Simulation summary

* Fe8Co7Ni (space group P4/mmm), -0.5% biaxial strain in the (001) plane: WC density of states N(E) averaged over approximately E_F ± 0.4 eV 0.818 states/eV per atom, spin polarization near the Fermi level -59.14 %, largest on-site spin moment 2.833 μ_B
* hexagonal GaMnPt (space group P63/mmc, #194), spin-restricted: LDA density of states N(E) averaged over approximately E_F ± 0.4 eV 1.813 states/eV per atom
* Co6Fe6NiPt (space group P4mm, #99): LDA density of states N(E) averaged over approximately E_F ± 0.4 eV 0.995 states/eV per atom, spin polarization near the Fermi level -59.42 %, largest on-site spin moment 2.712 μ_B
* HfN7V2Zr4 (space group Cm, #8), -1% (001) biaxial strain: PBEsol density of states N(E) averaged over approximately E_F ± 0.4 eV 0.405 states/eV per atom, E(ε) − E(0) 4.006 meV atom⁻¹, average in-plane normal stress (+ tensile, − compressive) -5.838 GPa
* HfMo2N3 (space group C2/m, #12), uniaxial [010] strain of +1.6%: WC density of states N(E) averaged over approximately E_F ± 0.4 eV 0.361 states/eV per atom
* NbWMo2Ge8 (space group Pmmm): PBE+rVV10L density of states N(E) averaged over approximately E_F ± 0.4 eV 0.306 states/eV per atom
* Cu2Cd3Sn3O8 (space group P4mm): PBE+D3(BJ) density of states N(E) averaged over approximately E_F ± 0.4 eV 0.263 states/eV per atom, spin polarization near the Fermi level -1.82 %, largest on-site spin moment 0.119 μ_B
* Ir4Ni4Ge3Si5 (space group Pm): PBEsol density of states N(E) averaged over approximately E_F ± 0.4 eV 0.335 states/eV per atom
* ordered Ta0.5Nb0.5Co2 (space group P-6m2, #187), +1.6% (0001) biaxial strain: PBE density of states N(E) averaged over approximately E_F ± 0.4 eV 1.478 states/eV per atom, spin polarization near the Fermi level -10.77 %, largest on-site spin moment 1.049 μ_B, E(ε) − E(0) 6.620 meV atom⁻¹, average in-plane normal stress (+ tensile, − compressive) 5.910 GPa
* cubic O3Re (space group Pm-3m, #221), optimized from Pm-3m input geometry: PBEsol (remark: doubtful) density of states N(E) averaged over approximately E_F ± 0.4 eV 0.213 states/eV per atom
* Al7NiPt2Ru4 (space group P4mm, #99), under 8 GPa: TPSS density of states N(E) averaged over approximately E_F ± 0.4 eV 0.421 states/eV per atom
* Ti2Pt3Se10 (space group P-3m1), +1.2% biaxial strain in the (0001) plane: GFN1-xTB (tight binding) density of states N(E) averaged over approximately E_F ± 0.4 eV 0.841 states/eV per atom, E(ε) − E(0) 1.202 meV atom⁻¹, average in-plane normal stress (+ tensile, − compressive) 0.995 GPa
* C5Si7 (space group P3m1, #156), +5.4% [1-100]/[0001] shear strain: GFN1-xTB (tight binding) density of states N(E) averaged over approximately E_F ± 0.4 eV 0.149 states/eV per atom, E(ε) − E(0) 8.790 meV atom⁻¹, shear stress 4.140 GPa
* ordered SnSe1.2Te0.8 (space group P3m1, #156): WC density of states N(E) averaged over approximately E_F ± 0.4 eV 0.396 states/eV per atom
* As4Au4Co4LaY (space group Pm, #6): PBEsol density of states N(E) averaged over approximately E_F ± 0.4 eV 0.764 states/eV per atom, spin polarization near the Fermi level -15.52 %, largest on-site spin moment 0.500 μ_B
* ordered Hf0.75Ti0.25N (space group P21/m, #11), -2.4% (100) biaxial strain: PBEsol density of states N(E) averaged over approximately E_F ± 0.4 eV 0.318 states/eV per atom, E(ε) − E(0) 22.98 meV atom⁻¹, average in-plane normal stress (+ tensile, − compressive) -14.27 GPa
* TaMo3S8 (space group P-6m2), +4.5% biaxial strain in the (0001) plane: LDA density of states N(E) averaged over approximately E_F ± 0.4 eV 0.206 states/eV per atom
* N2TaW (space group Pmm2, #25), +1.5% (001) biaxial strain: PBEsol density of states N(E) averaged over approximately E_F ± 0.4 eV 0.394 states/eV per atom
* Fe2MnNi9 (space group P4/mmm, #123): LDA density of states N(E) averaged over approximately E_F ± 0.4 eV 0.895 states/eV per atom, spin polarization near the Fermi level -26.54 %, largest on-site spin moment 3.068 μ_B
* CoFeNi2 (space group Pmm2, #25), +2.4% (010) biaxial strain: WC density of states N(E) averaged over approximately E_F ± 0.4 eV 0.836 states/eV per atom, spin polarization near the Fermi level -53.15 %, largest on-site spin moment 2.855 μ_B
* FeMo6Se8 (space group R-3, #148): optB88-vdW density of states N(E) averaged over approximately E_F ± 0.4 eV 0.596 states/eV per atom, spin polarization near the Fermi level -12.73 %, largest on-site spin moment 2.995 μ_B
* TaWMoP3 (space group P3m1): r2SCAN density of states N(E) averaged over approximately E_F ± 0.4 eV 0.410 states/eV per atom
* PtNiGe (space group Pm), -1.6% biaxial strain in the (010) plane: MS2 density of states N(E) averaged over approximately E_F ± 0.4 eV 0.299 states/eV per atom
* C3HfMoTa (space group P-3m1, #164): LDA density of states N(E) averaged over approximately E_F ± 0.4 eV 0.357 states/eV per atom
* C6MoNbRu4 (space group P-6m2, #187): PBE density of states N(E) averaged over approximately E_F ± 0.4 eV 0.542 states/eV per atom
* Ge2Sc2Te5 (space group P-3m1), P-3m1 order with 14% unlike pairs: rev-vdW-DF2 density of states N(E) averaged over approximately E_F ± 0.4 eV 0.219 states/eV per atom, total energy with respect to the P-3m1 configuration with 29% unlike-atom pairs -10.11 meV atom⁻¹
* Hf3N8Nb5 (space group Fmm2, #42), -1.5% (001) biaxial strain: PBEsol (remark: doubtful: the average over energy may be far from the value at the Fermi level itself, and can even change the other way) density of states N(E) averaged over approximately E_F ± 0.4 eV 0.328 states/eV per atom
* Ca2Ir2O5 (space group Pbam, #55), same cell size and shape as Ca2Co2O5: PBEsol density of states N(E) averaged over approximately E_F ± 0.4 eV 0.433 states/eV per atom
* TaW2MoS8 (space group Pmm2): rev-vdW-DF2 density of states N(E) averaged over approximately E_F ± 0.4 eV 0.277 states/eV per atom
* Si8C7Ge (space group P3m1), at 2 GPa: GFN1-xTB (tight binding) density of states N(E) averaged over approximately E_F ± 0.4 eV 0.142 states/eV per atom
* Bi3In5 (space group I4/mcm, #140), uniaxial [110] strain of -2%: LDA density of states N(E) averaged over approximately E_F ± 0.4 eV 0.487 states/eV per atom, σ (uniaxial, tension positive) -0.843 GPa
* BaMg14Ga (space group Amm2), +1% biaxial strain in the (010) plane: vdW-DF density of states N(E) averaged over approximately E_F ± 0.4 eV 0.463 states/eV per atom